DFT results

Calculations on the recoil ejection of Cl from the surface of Mo(110), with half a layer of O in threefold hollows (2×1), then modified (added Cl: 7.2 per nm²) (outermost surface Cl, 3-fold coordinated to Mo, kicked straight out along the normal, lateral cell area 1.12 nm², 0 K) with r²SCAN molecular dynamics (remark: not checked against measurements; the fragment may still share charge with the slab where its flight was stopped) yield an outward kinetic energy of the emitted chlorine atom far from the surface, estimated for a recoil of 3.317 eV of 0.11 eV.